We ran r2SCAN on scandium tin germanide (Sc3SnGe) (Pm-3m) (remark: without LO-TO splitting) and found that its top optical phonon is 396 cm-1.
When hafnium zirconium titanium silicide (HfZr2TiSi4) (Pm) (-3% biaxial strain in the (001) plane, other dimensions held) is calculated with PBE (remark: doubtful: the average over energy may be far from the value at the Fermi level itself, and can even change the other way), the density of states within about 0.4 eV of the Fermi level is 0.322 states/eV per atom.
When HgGeSb2 (R3m) (+0.8% uniaxial strain along [0001]) is calculated with PBEsol, the mean transverse strain is -0.259 %.
When the Co-Pt-Cu compound CoPt2Cu (R3m) is calculated with EAM (force field), the volume is 13.2 Å³/atom.
We ran PBE on Re3Mn3In2C2 (P-4m2) (-3% biaxial strain in the (001) plane) (remark: not the ground state) and found that its net moment is 0.63 μB/atom.
We ran LDA on carbon (R-3m) (-0.8% biaxial strain in the (0001) plane) and found that its energy relative to the unstrained cell is 4.546 meV/atom and its mean in-plane stress, positive in tension is -10.48 GPa.
We ran PBE+D3 on Au3AgIn (P3m1) (-2% biaxial strain in the (0001) plane) and found that its volume is 20.3 Å³/atom.
When the Co-Cu compound CoCu (Pm-3m) is calculated with LDA, the net moment is 0.70 μB/atom.